Calculated properties

## Sr2ZrTiO6 (P4mm), on the lattice of Ba2ZrTiO6
HSE results
theoretical lowest direct band-gap energy E_dir: 4.157 eV

## rhombohedral Ge₂N₄Zr (R3m, no. 160), +3% uniaxial strain along [0001]
rSCAN results
theoretical lowest direct band-gap energy E_dir: 1.109 eV